DFT results

rev-vdW-DF2 run on CH2CHI adsorbed on Ir(111) (remark: some starts fell apart, so it may be short-lived) finished: d_min(C–Ir), adsorbate C to surface Ir = 2.07 Å, d_min(I–Ir), adsorbate I to surface Ir = 2.66 Å, longest C-H bond length in the adsorbate = 1.10 Å, internal C-C bond length of the adsorbate = 1.42 Å, d(C–I) in the adsorbate = 2.20 Å